crystal	space group	method	net moment [μB/atom]
cubic ScCu₄Al	F-43m	r²SCAN	0.00